tetragonal Cu2 Sn2 Th1 (P4/nmm, no. 129) by DFT-r2SCAN → volume per atom 20.8 A^3/atom
Ga3BN4 (Cm) by DFT-HSE06 → total magnetic moment per atom 0.00 μB per atom
hexagonal Ba1 Pb2 Rh3 (P6/mmm, no. 191) by DFT-r2SCAN → theoretical density 10.71 g/cc, E_compound − E_competing phases 46 meV per atom, crystal binding energy relative to isolated atoms 4.31 eV/atom, density of states at the Fermi level 0.38 per eV per atom
osarsite (OsAsS) by QSGW → calculated band-gap energy 1.83 eV [measured: optical gap 1.3 eV (298 K, approximate, diffuse reflectance)]